Relaxed structures from a DFT study of a recoiling Al atom in AlF3; α-AlF3 structure, bonded to 6 F, 176-atom cell at 0 K, 43° from pointing at a bonded neighbour, on a line that passes 0.8 Å from the F atom 3.6 Å ahead

They can include metastable forms, forms that only their symmetry keeps from distorting, and reference structures, such as a clean host or a free molecule. Many lattices were held, and may come from another functional. Learned potentials proposed many of the starting structures, and made any amorphous part.

A supercell after a recoil (44 Al and 132 F atoms), relaxed in r2SCAN:
176
Lattice="-7.2661 9.7886 4.1584 -4.8441 -11.1869 4.1584 2.422 4.1951 12.4751" pbc="T T T"
Al -0.007 0.053 0.149
F -0.98 -1.026 1.193
Al -2.455 -1.344 2.181
F -3.949 -6.654 3.222
F -1.417 -2.395 3.206
F -3.899 -1.672 3.197
F -2.031 0.06 3.211
F -3.911 1.759 3.199
F -1.477 2.528 3.217
F -4.441 4.227 3.192
Al -4.908 -2.744 4.233
Al -4.883 5.606 4.235
Al -2.481 1.454 4.25
F -5.925 -3.847 5.206
F -5.37 -1.337 5.246
F -5.285 -9.731 5.34
F -3.452 -7.998 5.315
F -5.898 -7.245 5.298
F -2.953 -5.507 5.252
F -3.481 -3.039 5.267
F -0.459 -1.332 5.276
F -3.47 0.361 5.272
F -5.897 1.149 5.26
F -1.038 1.14 5.29
F -2.947 2.825 5.301
F -7.78 2.863 5.301
F -5.878 4.527 5.283
F -8.293 5.348 5.28
F -3.464 5.313 5.296
F -5.373 6.993 5.285
Al -7.328 -4.179 6.286
Al -2.5 -4.119 6.326
Al -4.904 0.05 6.298
Al -2.455 4.224 6.326
Al -7.321 4.265 6.325
Al -4.773 8.328 6.271
Al -4.892 -8.288 6.357
Al -0.094 0.051 6.361
F -6.348 -5.318 7.225
F -6.865 -2.722 7.238
F -3.931 -4.453 7.332
F -1.979 -2.719 7.282
F -8.834 -1.04 7.264
F -3.944 -1.012 7.34
F -6.393 -0.233 7.289
F -8.78 3.966 7.343
F -6.837 5.68 7.342
F -3.877 7.214 7.349
F -4.439 -6.936 7.413
F -8.756 -4.481 7.352
F -1.523 -0.259 7.369
F -9.315 1.47 7.371
F -4.501 1.451 7.359
F 0.41 1.46 7.364
F -1.498 3.116 7.392
F -6.367 3.175 7.395
F -3.924 3.919 7.365
F -2.016 5.554 7.443
F -6.141 8.191 7.442
Al -7.407 -1.349 8.214
Al -2.529 -1.412 8.44
Al -4.913 2.843 8.401
Al -9.778 2.886 8.385
Al -0.058 2.851 8.434
Al -7.277 7.055 8.416
Al -4.972 -5.433 8.46
Al -2.486 6.898 8.5
F -8.336 -2.561 9.21
F -5.675 -4.185 9.329
F -7.898 0.104 9.335
F -5.892 -6.708 9.435
F -3.395 -2.473 9.387
F -0.992 -1.61 9.418
F -6.117 -1.521 9.446
F -8.342 2.625 9.43
F -8.307 5.955 9.41
F -5.879 10.17 9.415
F -3.507 -5.773 9.491
F -2.941 0.064 9.458
F -5.934 1.74 9.46
F -1.032 1.745 9.467
F -3.491 2.525 9.452
F 1.382 2.534 9.475
F -5.375 4.212 9.475
F -0.505 4.212 9.517
F -3.489 5.874 9.515
F -5.874 6.706 9.469
F -10.626 -1.643 9.551
Al -7.433 1.501 10.396
Al -2.481 1.433 10.471
Al -4.937 5.603 10.535
Al -0.015 5.609 10.539
Al -6.438 -1.58 11.116
F -8.306 -1.54 11.322
F -1.522 -3.019 11.546
F -6.485 0.246 11.451
F -11.131 0.328 11.534
F -8.815 1.084 11.514
F -3.971 1.157 11.53
F 0.92 1.153 11.541
F -2.065 2.83 11.53
F -8.782 4.537 11.498
F -6.382 5.285 11.524
F -6.346 8.758 11.527
F -3.936 -7.198 11.603
F -4.746 -1.263 11.581
F -1.526 0.373 11.57
F -6.943 2.773 11.551
F -3.944 4.531 11.572
F 0.941 4.53 11.623
F -1.481 5.305 11.57
F -4.496 7.019 11.553
F -3.961 9.518 11.553
F -3.985 -4.01 11.659
F -6.385 -3.162 11.674
Al -2.582 -4.115 12.546
Al -0.06 0.049 12.573
Al -7.389 4.241 12.58
Al -2.481 4.226 12.582
Al -4.946 8.419 12.605
Al -4.818 0.127 12.671
Al -9.832 0.243 12.716
F -6.016 -0.987 13.543
F -2.968 -2.701 13.628
F -1.037 -1.032 13.631
F -8.387 -0.27 13.598
F -0.471 1.448 13.627
F -5.419 1.468 13.603
F -3.492 3.144 13.617
F -8.372 3.157 13.607
F -5.931 3.918 13.595
F -1.04 3.906 13.61
F -7.806 5.64 13.61
F -2.939 5.617 13.626
F -5.908 7.332 13.628
F -1.067 7.342 13.584
F -3.479 8.116 13.6
F -5.364 9.831 13.634
F -3.401 -5.281 13.738
F -5.912 -4.509 13.703
F -7.823 -2.799 13.652
F -3.447 -0.222 13.651
F -10.306 1.563 13.684
Al -2.488 7.029 14.638
Al -7.394 -1.379 14.691
Al -2.469 -1.364 14.667
Al -4.929 2.884 14.665
Al -9.804 2.982 14.714
Al -7.391 7.057 14.652
Al -4.905 11.238 14.674
F -3.926 1.768 15.649
F -4.445 -4.155 15.723
F -6.338 -2.437 15.65
F -3.929 -1.648 15.688
F -2.024 0.048 15.677
F -6.941 0.054 15.659
F -8.798 1.775 15.667
F -6.356 2.54 15.691
F -9.204 4.26 15.748
F -4.483 4.273 15.676
F -6.364 5.977 15.686
F -3.928 6.747 15.677
F -6.887 8.457 15.691
F -3.912 10.132 15.687
F -4.417 12.627 15.744
Al -4.907 -2.754 16.724
Al -7.375 1.468 16.722
Al -4.929 5.675 16.719
F -5.415 -1.351 17.705
F -5.936 1.118 17.738
F -7.831 2.881 17.736
F -8.337 0.372 17.77
F -5.926 4.591 17.751
F -8.358 5.412 17.783
Al -7.394 4.304 18.754
F -8.753 3.937 19.88
